First-principles data

r²SCAN+rVV10 gives the reaction F* + H* → HF(g) (recombinative desorption) at two neighbouring atoms of a step's edge (Si-F and Si-H) on H-covered 4H-SiC(000-1) with bilayer steps, apart from the reacting sites (2.62 nm² cell) (remark: a structure isn't fully relaxed; its electronic state is in doubt) a change in zero-point energy on reaction to the separated products of -0.08 eV.
r²SCAN (VASP) predicts that V replacing Ge at the coherent twin interface with (111) twin plane in Ge (Fd-3m, no. 227) (charge +1) (remark: the charge may not stay on the guest) has a magnetic moment of V at the site nearest the fault plane of 2.05 μB and a magnetic moment of the vanadium atom at a site remote from the fault plane of 2.02 μB.
RPBE on r²SCAN+rVV10 geometries gives isolated tin atom on a free-standing hexagonal BN monolayer with a quadruple vacancy, formed by removing one N atom and the three atoms bonded to it (remark: the same calculation in r2SCAN+rVV10 missed its lab check) an E_ads at the most favorable site, referenced to the isolated atom, positive for binding of 4.92 eV and an energy at the most stable site relative to an adatom on the pristine sheet of -4.88 eV.
transition-state theory on HSE06-D3(BJ)//r²SCAN+rVV10 with a ωB97M-V cluster correction predicts that the reaction Si-H* + MoO2Cl2 → Si-MoO2Cl* + HCl (ligand exchange on a hydrogen-ended surface) on Si(100)-(2×1), with one H on each dimer atom (1.18 nm² cell) (remark: not checked against measurements) has a base-10 logarithm of the rate constant (s⁻¹) at 300 °C, with the adsorbed state as the initial state of 0.4 and a base-10 logarithm of the rate constant (s⁻¹) at 400 °C, with the adsorbed state as the initial state of 2.3.
DD-RSH-CAM predicts that a titanium-for-cerium substitution (Ti_Ce) in ceria (CeO2) (Fm-3m, no. 225) has a shortest Ti–O bond length, q = 0 of 1.87 angstrom and an off-centre displacement of the Ti atom at charge 0 of 0.00 angstrom.
CCSD(T)//ωB97X-D3(BJ) predicts that the abstraction reaction IrCl3 + SiH3 → IrCl2 + SiH3Cl in the gas phase (remark: the same calculation in ωB97M-V missed its lab check on transition metals' reaction enthalpies; strong spin-orbit coupling is left out) has an enthalpy change of the reaction at 298 K of -209.4 kJ mol⁻¹.
HSE06 gives a Zr atom (bonded to 6 O at 1.97 to 2.25 Å; 6.0 Å into the amorphous ZrO2 from the interface) in a stack of ZrO2 on Al2O3 (both amorphous) (remark: one small model of the interface) an IAO partial charge on Zr in the ground state of 1.60 e.
PBEsol ΔSCF on r²SCAN+rVV10 geometries predicts that a surface Ni atom (bonded to 4 Si, and to Cl of the adsorbate; 0.1 Å above the adsorbate-free surface's top heavy atom) beside reacted Si2Cl6 (split into Cl4Si2 (on Ni and Si) and 2 × Cl (on Si)) on bare NiSi(010), in the setting Pnma, whose b is the shortest axis (coverage 0.89 per nm²) (remark: its lab check passed, but had no case like this; the thin slab distorts; the surface is metastable, as it has a lower form; other products may be lower) has a Ni 2p3/2 CLS relative to the substrate component of -0.87 eV.
B2GP-PLYP-D3(BJ)//ωB97X-D3(BJ) gives gaseous VBr2⁺ (triplet, cation of: vanadium dibromide) (remark: the singlet is spin-contaminated, so the true gap is probably about twice this) an E(singlet) − E(triplet) of 0.40 eV.
transition-state theory with Eckart tunneling on CCSD(T)//ωB97X-D3(BJ) gives the silyl-transfer reaction SnCl2 + SiH4 → Sn(SiH3)Cl + HCl in the gas phase (remark: not checked against measurements; its basis overbinds saddles with such heavy atoms, so the barrier is probably too low) a log10 of the high-pressure-limit rate constant (cm³ molecule⁻¹ s⁻¹) at 100 °C of -32.6, a log10 of the high-pressure-limit rate constant (cm³ molecule⁻¹ s⁻¹) at 200 °C of -28.3, a log10 of the high-pressure-limit rate constant (cm³ molecule⁻¹ s⁻¹) at 300 °C of -25.5 and a log10 of the high-pressure-limit rate constant (cm³ molecule⁻¹ s⁻¹) at 400 °C of -23.5.
ωB97M(2)//PBE0-D3(BJ) predicts that the gas-phase reaction CHI3 → CHI2 + I has a bond dissociation enthalpy, ΔH_298 of 191.3 kJ mol⁻¹.
harmonic transition-state theory on r²SCAN+rVV10//rev-vdW-DF2 gives *CH3CH(CH3)O → *CH3C(CH3)O + *H on C54-TiSi2(111) (Si-terminated) (remark: the same calculation in rev-vdW-DF2 missed its lab check on barriers) a log10 k_fwd (s⁻¹) at 200 °C of -0.4, a log10 k_fwd (s⁻¹) at 300 °C of 2.0, a log10 k_fwd (s⁻¹) at 400 °C of 3.7 and a log10(k_rev/s⁻¹) at 300 °C, per site at unit coverages of 6.2.
ωB97M-V//ωB97X-D3(BJ) gives the EI fragmentation of gaseous Ru(NH2) to Ru⁺ (Ru(NH2) + e⁻ → Ru⁺ + NH2 + 2e⁻) (remark: not checked against measurements; an atom's spin-orbit lowering may be too small) an E_th (thermochemical, 0 K) of 9.70 eV.
r2SCAN gives Zr-doped InGaZnO4 (R3m, 6.25% of In sites, 7.7×10²⁰ cm⁻³) (crystal with Ga and Zn in separate layers, periodic array of neutral dopants, at the undoped r2SCAN lattice) (remark: not checked against measurements) a mean normal strain (ε_xx + ε_yy + ε_zz)/3 on freeing the cell of 0.108 %, a lattice strain Δc/c₀ at zero stress of -0.017 %, a stress-free strain perpendicular to c of 0.171 %, a relative change in lattice parameter per unit dopant concentration of 1.41 Å3 and a calculated lattice-strain contribution to the doping-induced band gap change of -0.009 eV.
LC-ωPBE-D3(BJ)/SMD//B3LYP-D4 with no outer waters gives the aqueous conversion of [MnCl(OH)(H2O)4] (octahedral, sextet) to [MnCl(OH)(H2O)2] (tetrahedral, sextet) (balanced by liquid water) (remark: not checked against measurements; a structure keeps a stray imaginary mode) a standard Gibbs energy change (ΔG°, 25 °C) of -26.0 kJ mol⁻¹.
ωB97M-V//PBE0-D3(BJ) predicts that the gas-phase reaction [Y(NEtMe)3]2 → 2 Y(NEtMe)3 (remark: not checked against measurements) has a dissociation enthalpy at 298 K of 248.0 kJ mol⁻¹, a G(products) − G(reactants) at 298 K and 1 bar of 190 kJ mol⁻¹, a G(products) − G(reactants) at 500 K and 1 bar of 148 kJ mol⁻¹ and a G(products) − G(reactants) at 700 K and 1 bar of 106 kJ mol⁻¹.